{"compound": "α-cristobalite aluminium phosphate", "method": "LDA", "heat of formation [eV/atom]": -2.86, "observed": "AlPO4 (phase not stated): formation enthalpy = -1733 kJ/mol (298 K)"}
{"compound": "VTaTi2N2", "space_group": "No. 99", "method": "LDA", "heat of formation [eV/atom]": -1.40}
{"compound": "SnIn2Au6", "space_group": "No. 12", "method": "PET-MAD-S 1.6 (machine-learned potential)", "heat of formation [eV/atom]": -0.10}
{"compound": "Ga3PAsSb", "space_group": "No. 156", "system": "P3m1 order with 8% unlike pairs", "method": "r2SCAN-L", "remark": "doubtful: it includes the strain energy of another functional's geometry", "heat of formation [eV/atom]": -0.32}